Computed values

gaseous Ru(CO)4(OH2), name: aquatetracarbonylruthenium / ωB97M-V//ωB97X-D3(BJ) / Ru 4d share of the extra electron's orbital in the fragmented anion 34 % / C 2p share of the extra electron's orbital in the fragmented anion 28 % / O 2p share of the extra electron's orbital in the fragmented anion 15 % / C 2s share of the extra electron's orbital in the fragmented anion 10 % / share of the extra electron's orbital in the fragmented anion that lies outside the free atoms' occupied shells 7 % / root-mean-square radius of the extra electron's orbital in the fragmented anion 1.9 Å